Calculated properties

According to ωB97M-V/C-PCM//B3LYP-D4, the aqueous cleavage of the Si-O bond of Si(OSiH3)(OH)2-OSiH3 (a cluster model of SiO2) by H3PO4 with H3O⁺ (3 further explicit waters, etchant at 1 mol/L, its parts already together, associative path) (remark: this method missed its lab check; in ωB97M-V/SMD it lies below a neighboring minimum, so is no barrier from that side) has a Gibbs free energy of TS3 (Si-O bond cleavage) relative to the separated reactants at 25 °C of 62.5 kJ/mol.
At the ωB97M-V/C-PCM//B3LYP-D4 level, NH4⁺-assisted cleavage by F⁻ of the Si–O bond in a SiF3-OSi(OH)3 cluster representing SiO2 in water (1 M pre-complexed etchant, +3 explicit H2O, associative route) (remark: this method missed its lab check; in ωB97M-V/SMD it lies below a neighboring minimum, so is no barrier from that side) shows a G_rel of the 3rd TS (2 H transfers, T = 25 °C, separated reactants as reference) of 4.0 kJ/mol and a ΔG‡ of TS4 (H transfer) measured from the separated reactants at 25 °C of 0.4 kJ/mol.
According to r2SCAN-D4/SMD//B3LYP-D4, Si-H bond breaking by aqueous OH⁻ etchant on silicon (SiH(SiH3)2-H cluster model) (explicit solvation by 2 further H2O, 1 mol dm⁻³ etchant, by an associative mechanism) (remark: this method missed its lab check; in ωB97M-V/SMD it lies below a neighboring minimum, so is no barrier from that side) has a Gibbs energy ΔG of transition state 3 (hydrogen transfer step) with respect to infinitely separated reactants at 25 °C of 33.3 kJ/mol.
At the r2SCAN-D4/SMD//B3LYP-D4 level, aqueous-phase Si–N bond breaking by H3PO4 in silicon nitride modeled by the Si(NH2)F2-NHSiH3 cluster (explicit solvation by 3 further H2O, 1 mol dm⁻³ etchant, by an associative mechanism) (remark: this method missed its lab check; in ωB97M-V/SMD it lies below a neighboring minimum, so is no barrier from that side) shows a Gibbs energy ΔG of transition state 3 (hydrogen transfer step) with respect to infinitely separated reactants at 25 °C of -31.3 kJ/mol and a Gibbs free energy of the fourth transition state (2 H transfers) relative to the separated reactants at 25 °C of -64.9 kJ/mol.
According to ωB97M-V/SMD//B3LYP-D4, the aqueous cleavage of the In-O bond of In(OH)2(H2O)-OSn(OH)3 (a cluster model of an oxide of In, Ga, Zn or Sn, such as IGZO or ITO) by HF2⁻ (3 further explicit waters, etchant at 1 mol/L, a path on which the metal first binds the new group) (remark: this method missed its lab check; in ωB97M-V/SMD it lies below a neighboring minimum, so is no barrier from that side; includes the metal's uptake of water; the metal may hold too few waters; forms with a further bridge, which can be much lower, were left out) has a Gibbs free energy of TS3 (In-O bond cleavage) relative to the separated reactants at 25 °C of -78.0 kJ/mol.
According to ωB97M-V/SMD//B3LYP-D4, the aqueous cleavage of the Si-Si bond of Si(OH)F-Si on an edge of a ten-atom cage cut from silicon and capped with H, as on a (100) face (a cluster model of silicon) by HF (3 further explicit waters, etchant at 1 mol/L, associative path) (remark: this method missed its lab check; in ωB97M-V/SMD it lies below a neighboring minimum, so is no barrier from that side) has a G_rel of the 3rd TS (2 H transfers, T = 25 °C, separated reactants as reference) of 40.4 kJ/mol.
At the PBE0-D3(BJ)/SMD//B3LYP-D4 level, Ga–P bond cleavage in Ga(OH)2(H2O)-PH2 (GaP cluster model) by acetic acid in aqueous solution (microsolvated by 3 extra waters, 1 mol/L etchant, metal binds the entering ligand first) (remark: this method missed its lab check; in ωB97M-V/SMD it lies below a neighboring minimum, so is no barrier from that side; includes the metal's uptake of water; the metal may hold too few waters) shows a Gibbs free energy of TS3 (Ga-P bond cleavage) relative to the separated reactants at 25 °C of -2.1 kJ/mol.
According to ωB97M-V/C-PCM//B3LYP-D4, the aqueous cleavage of the Si-N bond of Si(NH2)2-NH in the ring Si(NH2)2NH(SiH2NH)2 (a cluster model of silicon nitride) by water (associative reaction in pure water with 3 more waters included explicitly) (remark: this method missed its lab check; in ωB97M-V/SMD it lies below a neighboring minimum, so is no barrier from that side) has a G_rel of the 3rd TS (Si–N bond scission with H transfer, T = 25 °C, zero at isolated reactants) of 43.6 kJ/mol.
At the r2SCAN-D4/SMD//B3LYP-D4 level, the aqueous cleavage of the Ti-N bond of Ti(OH)3-NHTi(OH)3 (a cluster model of the oxidised surface of a nitride of Ti) by two HF (3 further explicit waters, etchant at 1 mol/L, its parts already together, a path on which the metal first binds the new group) (remark: this method missed its lab check; no saddle was found, so a constrained structure stands in for it; includes the metal's uptake of water; the metal may hold too few waters; forms with a further bridge, which can be much lower, were left out) shows a Gibbs free energy of TS3 (Ti-N bond cleavage) relative to the separated reactants at 25 °C of -62.9 kJ/mol.
According to DLPNO-CCSD(T)/CBS//B3LYP-D4 plus ωB97M-V/SMD solvation, the Si-Si cleavage reaction between F⁻(aq) and the Si(OH)2F-SiH3 cluster model of silicon (explicit solvation by 3 further H2O, 1 mol dm⁻³ etchant, by an associative mechanism) (remark: this method missed its lab check; in ωB97M-V/SMD it lies below a neighboring minimum, so is no barrier from that side) has a Gibbs energy ΔG of transition state 3 (hydrogen transfer step) with respect to infinitely separated reactants at 25 °C of 32.9 kJ/mol.
At the ωB97M-V/C-PCM//B3LYP-D4 level, the reaction of F⁻(aq) with the silicon nitride model cage Si4(NH)6 that breaks the Si–N bond of SiH-NH at one corner (remaining corners terminated with H) (explicit solvation by 3 further H2O, 1 mol dm⁻³ etchant, by an associative mechanism) (remark: this method missed its lab check; in ωB97M-V/SMD it lies below a neighboring minimum, so is no barrier from that side) shows a Gibbs free energy of TS3 (Si-N bond cleavage) relative to the separated reactants at 25 °C of 37.4 kJ/mol.
At the ωB97M-V/C-PCM//B3LYP-D4 level, aqueous-phase hydrolysis by H2O of the Si–N bond of the SiO_xN_y model cluster Si(OSiH3)2(NH2)-NHSiH3 (associative reaction in pure water with 3 more waters included explicitly) (remark: this method missed its lab check; in ωB97M-V/SMD it lies below a neighboring minimum, so is no barrier from that side) shows a Gibbs free energy of TS3 (Si-N bond cleavage) relative to the separated reactants at 25 °C of 31.1 kJ/mol.
At the ωB97M-V/C-PCM//B3LYP-D4 level, Ga–O bond cleavage in the gallium silicate cluster model [Ga(OH)3–OSi(OH)3]⁻ by aqueous HF (microsolvated by 3 extra waters, 1 mol/L etchant, metal binds the entering ligand first) (remark: this method missed its lab check; in ωB97M-V/SMD it lies below a neighboring minimum, so is no barrier from that side; includes the metal's uptake of water; the metal may hold too few waters; forms with a further bridge, which can be much lower, were left out) shows a Gibbs free energy of TS3 (Ga-O bond cleavage) relative to the separated reactants at 25 °C of -10.3 kJ/mol.
According to r2SCAN-D4/SMD//B3LYP-D4, the aqueous cleavage of the Si-N bond of Si(OH)2-NH in the ring Si(OH)2NH(SiH2NH)3 (a cluster model of silicon nitride) by HF2⁻ (3 further explicit waters, etchant at 1 mol/L, associative path) (remark: this method missed its lab check; in ωB97M-V/SMD it lies below a neighboring minimum, so is no barrier from that side) has a Gibbs free energy of TS3 (Si-N bond cleavage) relative to the separated reactants at 25 °C of 11.1 kJ/mol.
According to r2SCAN-D4/SMD//B3LYP-D4, Si–N bond cleavage by aqueous OH⁻ in the silicon nitride cluster model SiH(OH)2-NHSiH3 (explicit solvation by 3 further H2O, 1 mol dm⁻³ etchant, by an associative mechanism) (remark: this method missed its lab check; in ωB97M-V/SMD it lies below a neighboring minimum, so is no barrier from that side) has a Gibbs free energy of TS3 (Si-N bond cleavage) relative to the separated reactants at 25 °C of 26.3 kJ/mol.
According to ωB97M-V/C-PCM//B3LYP-D4, aqueous-phase scission of the silicon–oxygen bond in SiF3-OSi(OH)3 (a molecular model for SiO2) by the H2PO4⁻ ion (explicit solvation by 3 further H2O, 1 mol dm⁻³ etchant, by an associative mechanism) (remark: this method missed its lab check; in ωB97M-V/SMD it lies below a neighboring minimum, so is no barrier from that side) has a Gibbs energy ΔG of transition state 3 (hydrogen transfer step) with respect to infinitely separated reactants at 25 °C of -18.7 kJ/mol.
At the ωB97M-V/C-PCM//B3LYP-D4 level, the aqueous cleavage of the B-N bond of B(OH)2-NHBH2 (a cluster model of boron nitride) by HF (3 further explicit waters, etchant at 1 mol/L, associative path) (remark: this method missed its lab check; in ωB97M-V/SMD it lies below a neighboring minimum, so is no barrier from that side) shows a Gibbs free energy of TS3 (B-N bond cleavage) relative to the separated reactants at 25 °C of 40.0 kJ/mol.
At the PBE0-D3(BJ)/SMD//B3LYP-D4 level, aqueous-phase scission of the silicon–oxygen bond in SiF3-OSiH3 (a molecular model for SiO2) by the H2F3⁻ ion (explicit solvation by 3 further H2O, 1 mol dm⁻³ etchant, by an associative mechanism) (remark: this method missed its lab check; in ωB97M-V/SMD it lies below a neighboring minimum, so is no barrier from that side) shows a Gibbs energy ΔG of transition state 3 (hydrogen transfer step) with respect to infinitely separated reactants at 25 °C of -25.6 kJ/mol.
According to DLPNO-CCSD(T)/CBS//B3LYP-D4 plus ωB97M-V/SMD solvation, hydrolytic Si–N scission mediated by aqueous HF in a SiF3-NHSiH3 cluster representing silicon nitride (explicit solvation by 3 further H2O, 1 mol dm⁻³ etchant, by an associative mechanism) (remark: this method missed its lab check; no saddle was found, so a constrained structure stands in for it) has a Gibbs free energy of TS3 (Si-N bond cleavage) relative to the separated reactants at 25 °C of 10.1 kJ/mol.
According to ωB97M-V/C-PCM//B3LYP-D4, the aqueous cleavage of the Si-Si bond of SiH2-SiH2 in the ring SiH2(SiH2)3 (a cluster model of amorphous silicon) by F⁻ (explicit solvation by 3 further H2O, 1 mol dm⁻³ etchant, by an associative mechanism) (remark: this method missed its lab check; no saddle was found, so a constrained structure stands in for it) has a G_rel of the 3rd TS (Si-O bond-forming step, T = 25 °C, zero at separated reactants) of 29.6 kJ/mol.
According to LC-ωPBE-D3(BJ)/SMD//B3LYP-D4, aqueous-phase Si–N bond breaking by HF in silicon nitride modeled by the Si(NHSiH3)F2-NHSiH3 cluster (explicit solvation by 3 further H2O, 1 mol dm⁻³ etchant, by an associative mechanism) (remark: this method missed its lab check; no saddle was found, so a constrained structure stands in for it) has a Gibbs free energy of TS3 (Si-N bond cleavage) relative to the separated reactants at 25 °C of 10.1 kJ/mol.
According to LC-ωPBE-D3(BJ)/SMD//B3LYP-D4, the aqueous cleavage of the Si-O bond of Si(OH)3-OSiH3 (a cluster model of SiO2) by HF (6 further explicit waters, etchant at 1 mol/L, associative path) (remark: this method missed its lab check; in ωB97M-V/SMD it lies below a neighboring minimum, so is no barrier from that side) has a Gibbs free energy of TS3 (Si-O bond cleavage) relative to the separated reactants at 25 °C of 47.8 kJ/mol.
According to r2SCAN-D4/SMD//B3LYP-D4, Si(CH3)(OH)2–OSi(OH)3 + HF·H3O⁺ (aqueous Si–O cleavage, low-k OSG cluster model) (1 M pre-complexed etchant, +3 explicit H2O, associative route) (remark: this method missed its lab check; in ωB97M-V/SMD it lies below a neighboring minimum, so is no barrier from that side) has a Gibbs energy ΔG of transition state 3 (hydrogen transfer step) with respect to infinitely separated reactants at 25 °C of 38.5 kJ/mol.
According to LC-ωPBE-D3(BJ)/SMD//B3LYP-D4, the splitting of SiH3-OH at its Si-O bond by HF with water as the solvent (explicit solvation by 3 further H2O, 1 mol dm⁻³ etchant, by an associative mechanism) (remark: this method missed its lab check; no saddle was found, so a constrained structure stands in for it) has a Gibbs free energy of TS3 (Si-O bond cleavage) relative to the separated reactants at 25 °C of 14.4 kJ/mol.
At the ωB97M-V/C-PCM//B3LYP-D4 level, the aqueous reaction of the HF2⁻ ion with NbO(OH)2-NHNbO(OH)2 (a model cluster for the oxidised surface of niobium nitride) that breaks the Nb–N bond (microsolvated by 3 extra waters, 1 mol/L etchant, metal binds the entering ligand first) (remark: this method missed its lab check; no saddle was found, so a constrained structure stands in for it; includes the metal's uptake of water; the metal may hold too few waters; forms with a further bridge, which can be much lower, were left out) shows a Gibbs free energy of TS3 (Nb-N bond cleavage) relative to the separated reactants at 25 °C of -99.0 kJ/mol.
According to r2SCAN-D4/SMD//B3LYP-D4, the aqueous cleavage of the Sb-O bond of Sb(OH)2-OSb(OH)2 (a cluster model of the native oxide of a III-V compound of Sb) by HF (explicit solvation by 3 further H2O, 1 mol dm⁻³ etchant, by an associative mechanism) (remark: this method missed its lab check; no saddle was found, so a constrained structure stands in for it) has a Gibbs free energy of TS3 (Sb-O bond cleavage) relative to the separated reactants at 25 °C of 1.3 kJ/mol.
At the ωB97M-V/SMD//B3LYP-D4 level, H2SO4-induced splitting of SiF3-OSi(OH)3 (SiO2 model cluster) at its Si–O bond under aqueous conditions (1 M pre-complexed etchant, +3 explicit H2O, associative route) (remark: this method missed its lab check; in ωB97M-V/SMD it lies below a neighboring minimum, so is no barrier from that side) shows a Gibbs energy ΔG of transition state 3 (hydrogen transfer step) with respect to infinitely separated reactants at 25 °C of 45.8 kJ/mol.
At the ωB97M-V/SMD//B3LYP-D4 level, the aqueous cleavage of the Si-O bond of Si(OH)2-O in the ring Si(OH)2O(Si(OH)2O)3 (a cluster model of SiO2) by HF2⁻ (explicit solvation by 3 further H2O, 1 mol dm⁻³ etchant, by an associative mechanism) (remark: this method missed its lab check; in ωB97M-V/SMD it lies below a neighboring minimum, so is no barrier from that side) shows a Gibbs energy ΔG of transition state 3 (hydrogen transfer step) with respect to infinitely separated reactants at 25 °C of 12.6 kJ/mol and a G(TS4) − G(separated reactants) for Si-O cleavage at 25 °C of 7.6 kJ/mol.
At the LC-ωPBE-D3(BJ)/SMD//B3LYP-D4 level, aqueous-phase Si–O bond scission by HF in the Si model cluster SiH2(SiH3)-OH (explicit solvation by 3 further H2O, 1 mol dm⁻³ etchant, by an associative mechanism) (remark: this method missed its lab check; no saddle was found, so a constrained structure stands in for it) shows a Gibbs free energy of TS3 (Si-O bond cleavage) relative to the separated reactants at 25 °C of 18.1 kJ/mol.
At the ωB97M-V/SMD//B3LYP-D4 level, aqueous-phase Si–N bond breaking by NH3 in silicon nitride modeled by the Si(NH2)2(OH)-NHSiH3 cluster (explicit solvation by 3 further H2O, 1 mol dm⁻³ etchant, by an associative mechanism) (remark: this method missed its lab check; in ωB97M-V/SMD it lies below a neighboring minimum, so is no barrier from that side) shows a Gibbs energy ΔG of transition state 3 (hydrogen transfer step) with respect to infinitely separated reactants at 25 °C of 85.3 kJ/mol.
According to ωB97M-V/C-PCM//B3LYP-D4, the aqueous cleavage of the Si-O bond of SiF2-O in the ring SiF2O(SiH2O)3 (a cluster model of SiO2) by HF (explicit solvation by 3 further H2O, 1 mol dm⁻³ etchant, by an associative mechanism) (remark: this method missed its lab check; in ωB97M-V/SMD it lies below a neighboring minimum, so is no barrier from that side) has a Gibbs energy ΔG of transition state 3 (hydrogen transfer step) with respect to infinitely separated reactants at 25 °C of 38.7 kJ/mol.
According to r2SCAN-D4/SMD//B3LYP-D4, the cleavage of the Si–H bond in the Si(GeH3)F2–H cluster model of SiGe by OH⁻ in aqueous solution (explicit solvation by 3 further H2O, 1 mol dm⁻³ etchant, by an associative mechanism) (remark: this method missed its lab check; in ωB97M-V/SMD it lies below a neighboring minimum, so is no barrier from that side) has a G_rel of the 3rd TS (2 H transfers, T = 25 °C, separated reactants as reference) of -4.8 kJ/mol.